DFT results

When As50Sn15Te35 glass is calculated with r2SCAN+rVV10 (remark: a learned potential made the glass), the harmonic specific heat at 500 K is 0.246 kJ/(kg K) and the harmonic specific heat at 600 K is 0.247 kJ/(kg K).
When amorphous Si82Mg18 oxide is calculated with r2SCAN+rVV10 (remark: a learned potential made the glass), the harmonic specific heat at 500 K is 0.986 kJ/(kg K) and the harmonic specific heat at 600 K is 1.05 kJ/(kg K).
When S35Si15Te50 glass is calculated with r2SCAN+rVV10 (remark: a learned potential made the glass; the alloy has partly unmixed), the harmonic specific heat at 500 K is 0.302 kJ/(kg K) and the harmonic specific heat at 600 K is 0.306 kJ/(kg K).
We ran r2SCAN+rVV10 on Hf0.58Zr0.42O2 glass (remark: a learned potential made the glass) and found that its harmonic specific heat at 100 K is 0.132 kJ/(kg K), its harmonic specific heat at 150 K is 0.201 kJ/(kg K), its harmonic specific heat at 200 K is 0.256 kJ/(kg K), its harmonic specific heat at 250 K is 0.297 kJ/(kg K), its harmonic specific heat at 300 K is 0.326 kJ/(kg K) and its harmonic specific heat at 400 K is 0.364 kJ/(kg K).
We ran r2SCAN+rVV10 on SiZrOxNy glass (Si:Zr = 84:16, O:N = 21:79) (remark: a learned potential made the glass) and found that its harmonic specific heat at 500 K is 0.812 kJ/(kg K) and its harmonic specific heat at 600 K is 0.867 kJ/(kg K).
We ran r2SCAN+rVV10 on amorphous As40Ge11Te49 (remark: a learned potential made the glass) and found that its harmonic specific heat at 100 K is 0.187 kJ/(kg K), its harmonic specific heat at 150 K is 0.216 kJ/(kg K), its harmonic specific heat at 200 K is 0.229 kJ/(kg K), its harmonic specific heat at 250 K is 0.235 kJ/(kg K), its harmonic specific heat at 300 K is 0.239 kJ/(kg K) and its harmonic specific heat at 400 K is 0.243 kJ/(kg K).
We ran r2SCAN+rVV10 on HfAlOxNy glass (Hf:Al = 57:43, O:N = 78:22) (remark: a learned potential made the glass) and found that its harmonic specific heat at 100 K is 0.126 kJ/(kg K), its harmonic specific heat at 150 K is 0.196 kJ/(kg K), its harmonic specific heat at 200 K is 0.254 kJ/(kg K), its harmonic specific heat at 250 K is 0.300 kJ/(kg K), its harmonic specific heat at 300 K is 0.335 kJ/(kg K) and its harmonic specific heat at 400 K is 0.382 kJ/(kg K).
We ran r2SCAN+rVV10 on amorphous Si20In13Te67 (remark: a learned potential made the glass) and found that its harmonic specific heat at 500 K is 0.230 kJ/(kg K) and its harmonic specific heat at 600 K is 0.232 kJ/(kg K).
When Nb0.48Hf0.3Ta0.14Ti0.08O2.31 glass is calculated with r2SCAN+rVV10 (remark: a learned potential made the glass), the harmonic specific heat at 100 K is 0.156 kJ/(kg K), the harmonic specific heat at 150 K is 0.233 kJ/(kg K), the harmonic specific heat at 200 K is 0.293 kJ/(kg K), the harmonic specific heat at 250 K is 0.338 kJ/(kg K), the harmonic specific heat at 300 K is 0.372 kJ/(kg K) and the harmonic specific heat at 400 K is 0.416 kJ/(kg K).
We ran r²SCAN on glassy Ni61Si10Ta29 (remark: a learned potential made the glass) and found that its harmonic specific heat at 500 K is 0.266 kJ/(kg K) and its harmonic specific heat at 600 K is 0.268 kJ/(kg K).
When amorphous Si52Na20P16B12 oxide is calculated with r2SCAN+rVV10 (remark: a learned potential made the glass), the harmonic specific heat at 500 K is 1.01 kJ/(kg K) and the harmonic specific heat at 600 K is 1.07 kJ/(kg K).
When glassy Al10B14Co27Fe49 is calculated with r²SCAN (remark: a learned potential made the glass; some cells are partly ordered), the harmonic specific heat at 100 K is 0.238 kJ/(kg K), the harmonic specific heat at 150 K is 0.340 kJ/(kg K), the harmonic specific heat at 200 K is 0.400 kJ/(kg K), the harmonic specific heat at 250 K is 0.437 kJ/(kg K), the harmonic specific heat at 300 K is 0.460 kJ/(kg K) and the harmonic specific heat at 400 K is 0.487 kJ/(kg K).
We ran r2SCAN+rVV10 on Si0.61Zr0.21Ge0.18O2 glass (remark: a learned potential made the glass) and found that its harmonic specific heat at 500 K is 0.751 kJ/(kg K) and its harmonic specific heat at 600 K is 0.793 kJ/(kg K).
When glassy Ni0.4W0.3B0.2P0.1 is calculated with r²SCAN (remark: a learned potential made the glass), the harmonic specific heat at 500 K is 0.279 kJ/(kg K) and the harmonic specific heat at 600 K is 0.284 kJ/(kg K).
We ran r2SCAN+rVV10 on amorphous Sb24S50Te26 (remark: a learned potential made the glass) and found that its harmonic specific heat at 100 K is 0.214 kJ/(kg K), its harmonic specific heat at 150 K is 0.256 kJ/(kg K), its harmonic specific heat at 200 K is 0.278 kJ/(kg K), its harmonic specific heat at 250 K is 0.291 kJ/(kg K), its harmonic specific heat at 300 K is 0.298 kJ/(kg K) and its harmonic specific heat at 400 K is 0.307 kJ/(kg K).
We ran r2SCAN+rVV10 on AlSiOxNy glass (Al:Si = 89:11, O:N = 58:42) (remark: a learned potential made the glass) and found that its harmonic specific heat at 100 K is 0.204 kJ/(kg K), its harmonic specific heat at 150 K is 0.374 kJ/(kg K), its harmonic specific heat at 200 K is 0.529 kJ/(kg K), its harmonic specific heat at 250 K is 0.660 kJ/(kg K), its harmonic specific heat at 300 K is 0.765 kJ/(kg K) and its harmonic specific heat at 400 K is 0.912 kJ/(kg K).
When amorphous Y63Sc21Zr9Hf7 oxynitride with 25% N is calculated with r2SCAN+rVV10 (remark: a learned potential made the glass), the harmonic specific heat at 500 K is 0.506 kJ/(kg K) and the harmonic specific heat at 600 K is 0.519 kJ/(kg K).
We ran r2SCAN+rVV10 on Ta0.93Si0.07O2.465 glass (remark: a learned potential made the glass) and found that its harmonic specific heat at 500 K is 0.359 kJ/(kg K) and its harmonic specific heat at 600 K is 0.373 kJ/(kg K).
When Si–H glass (65 at.% Si and 35 at.% H, density 2.146 g/cm³) is calculated with r2SCAN+rVV10 (remark: a learned potential made the glass), the harmonic specific heat at 500 K is 1.05 kJ/(kg K) and the harmonic specific heat at 600 K is 1.10 kJ/(kg K).
When Ta0.57Hf0.36Si0.07O2.285 glass is calculated with r2SCAN+rVV10 (remark: a learned potential made the glass), the harmonic specific heat at 100 K is 0.127 kJ/(kg K), the harmonic specific heat at 150 K is 0.186 kJ/(kg K), the harmonic specific heat at 200 K is 0.232 kJ/(kg K), the harmonic specific heat at 250 K is 0.266 kJ/(kg K), the harmonic specific heat at 300 K is 0.293 kJ/(kg K) and the harmonic specific heat at 400 K is 0.328 kJ/(kg K).
When glassy Fe56Nb16Si16Ta12 is calculated with r²SCAN (remark: a learned potential made the glass), the harmonic specific heat at 100 K is 0.187 kJ/(kg K), the harmonic specific heat at 150 K is 0.251 kJ/(kg K), the harmonic specific heat at 200 K is 0.285 kJ/(kg K), the harmonic specific heat at 250 K is 0.304 kJ/(kg K), the harmonic specific heat at 300 K is 0.315 kJ/(kg K) and the harmonic specific heat at 400 K is 0.327 kJ/(kg K).
When Zr0.46Sc0.22Hf0.18Al0.14O1.82 glass is calculated with r2SCAN+rVV10 (remark: a learned potential made the glass), the harmonic specific heat at 100 K is 0.165 kJ/(kg K), the harmonic specific heat at 150 K is 0.265 kJ/(kg K), the harmonic specific heat at 200 K is 0.344 kJ/(kg K), the harmonic specific heat at 250 K is 0.403 kJ/(kg K), the harmonic specific heat at 300 K is 0.446 kJ/(kg K) and the harmonic specific heat at 400 K is 0.501 kJ/(kg K).
We ran r²SCAN on amorphous Fe70B25Ni5 (remark: a learned potential made the glass) and found that its harmonic specific heat at 100 K is 0.230 kJ/(kg K), its harmonic specific heat at 150 K is 0.334 kJ/(kg K), its harmonic specific heat at 200 K is 0.399 kJ/(kg K), its harmonic specific heat at 250 K is 0.442 kJ/(kg K), its harmonic specific heat at 300 K is 0.470 kJ/(kg K) and its harmonic specific heat at 400 K is 0.503 kJ/(kg K).
When In8Se72Te20 glass is calculated with r2SCAN+rVV10 (remark: a learned potential made the glass), the harmonic specific heat at 100 K is 0.208 kJ/(kg K), the harmonic specific heat at 150 K is 0.238 kJ/(kg K), the harmonic specific heat at 200 K is 0.251 kJ/(kg K), the harmonic specific heat at 250 K is 0.258 kJ/(kg K), the harmonic specific heat at 300 K is 0.262 kJ/(kg K) and the harmonic specific heat at 400 K is 0.267 kJ/(kg K).